First-principles data

Formula, System, Method, Remark, Computed band gap (counting any defect levels) [eV]
tetragonal (P42/nmc) Hf0.5Zr0.5O2 with Mg on 3.12% of the cation sites and Ta on 6.25% of the cation sites, "stress-free, one quasi-random Zr15Hf14Ta2MgO64 cell", HSE06 on r2SCAN+rVV10 geometries, "not checked against measurements; the tetragonal cell is distorted, and is tetragonal only on average", 5.51